Ag2CdGeS4 (Pmn21): theory against experiment

Density. Calculations give 4.86 g/cm³ with r2SCAN+rVV10, 4.78 g/cm³ with DFT (r2SCAN), 4.78 g/cm³ with r2SCANh, 4.72 g/cm³ with hybrid DFT (HSE06), 4.95 g/cm³ with HSE06+D3 and 4.92 g/cm³ with HSEsol. Experiment gives 4.8334 g/cm³ (orthorhombic, Pmn2_1, X-ray density).